First-principles data

Crystal, Functional, Remark, Activation barrier relative to the adsorbed reactant [eV]
the reaction CH3CHCHC* → CH2CHCHC* + H* on Ni/Si-terminated NiSi(010) (axes b < a < c), rev-vdW-DF2, this method missed its lab check, 1.07